Simulation summary

the gas-phase EI fragmentation pathway ReO2H + e⁻ → Re(O)H + O⁺ + 2e⁻ was studied in B2GP-PLYP-D3(BJ)//ωB97X-D3(BJ) (remark: not checked against measurements; a ground state's spin is unsure), where its 0 K thermochemical limit for the reaction equals 20.55 eV.
Within ωB97M-V//ωB97X-D3(BJ), the gas-phase dissociative ionization e⁻ + TiF4(PMe3) → TiF3(PMe3)⁺ + F + 2 e⁻ (remark: not checked against measurements) is found to have a 0 K thermochemical limit for the reaction of 11.86 eV.
Within B2GP-PLYP-D3(BJ)//ωB97X-D3(BJ), the gas-phase dissociative ionization e⁻ + SeHPh → SeH⁺ + Ph + 2 e⁻ (remark: not checked against measurements) is found to have a 0 K thermochemical limit for the reaction of 12.91 eV.
the gas-phase dissociative electron attachment e⁻ + ZnEt(SiMe3) → ZnEt⁻ + SiMe3 was studied in B2GP-PLYP-D3(BJ)//ωB97X-D3(BJ) (remark: not checked against measurements), where its 0 K thermochemical limit for the reaction equals 2.07 eV.
dissociative electron attachment to gas-phase SeCl(NH2) yielding Cl⁻ and Se(NH2) was studied in PBE0-D3(BJ)//ωB97X-D3(BJ) (remark: not checked against measurements), where its 0 K thermochemical limit for the reaction equals -0.92 eV.
the gas-phase dissociative ionization e⁻ + TeCl(OMe) → Te(OMe)⁺ + Cl + 2 e⁻ was studied in B2GP-PLYP-D3(BJ)//ωB97X-D3(BJ) (remark: not checked against measurements), where its 0 K thermochemical limit for the reaction equals 10.91 eV.
Within PBE0-D3(BJ)//ωB97X-D3(BJ), the gas-phase dissociative ionization e⁻ + Cu(NH2)(acac) → Cu(NH2)⁺ + acac + 2 e⁻ (acac: acetylacetonato) (remark: not checked against measurements) is found to have a 0 K thermochemical limit for the reaction of 11.17 eV.
Within PBE0-D3(BJ)//ωB97X-D3(BJ), the gas-phase dissociative electron attachment e⁻ + Mo(NtBu)2Me2 → Mo(NtBu)Me2⁻ + NtBu (remark: not checked against measurements; a ground state's spin is unsure) is found to have a 0 K thermochemical limit for the reaction of 4.34 eV.
the formation of the SiF⁺/H⁻ ion pair in electron collisions with free SiHF molecules was studied in r2SCAN-D4//ωB97X-D3(BJ) (remark: not checked against measurements), where its 0 K thermochemical limit for the reaction equals 9.90 eV.
e + FeCl(CO)3 → CO + FeCl(CO)2+ + 2e (dissociative ionization, gas phase) was studied in r2SCAN-D4//ωB97X-D3(BJ) (remark: not checked against measurements; a ground state's spin is unsure), where its 0 K thermochemical limit for the reaction equals 9.52 eV.
electron-impact production of S⁺ from gaseous PdS with neutral Pd and 2 free electrons in the final state was studied in PBE0-D3(BJ)//ωB97X-D3(BJ) (remark: not checked against measurements), where its 0 K thermochemical limit for the reaction equals 13.15 eV.
the gas-phase dissociative ionization e⁻ + SiH3(SMe) → SiH3 + SMe⁺ + 2 e⁻ was studied in PBE0-D3(BJ)//ωB97X-D3(BJ) (remark: not checked against measurements), where its 0 K thermochemical limit for the reaction equals 12.58 eV.